{"formula": "sodium silver molybdenum oxide (Na3AgMo2O8)", "sg": "R-3m", "case": "(12-32)-oriented surface", "xc": "DFT (r2SCAN)", "remark": "perhaps lowered by a distortion", "surface energy σ [J/m^2]": 0.57}
{"formula": "copper indium oxide (CuInO3)", "sg": "P63/mmc", "xc": "DFT (r2SCAN)", "total magnetic moment per atom [μB/atom]": 0.00}
{"formula": "Na2Li8O5", "sg": "C2/m", "xc": "DFT (r2SCAN)", "modulus of elasticity in shear [GPa]": 39, "modulus of elasticity in tension [GPa]": 97}
{"formula": "calcium aluminum germanide (Ca7Al4Ge6)", "sg": "Amm2", "case": "(001)-oriented surface, different surface termination", "xc": "DFT (r2SCAN)", "surface energy σ [J/m^2]": 0.55}